{"compound": "RbScHf2O6", "space_group": "Amm2", "method": "GLLB-SC", "hole effective mass m_h* harmonically averaged over directions [m_0]": 2.193}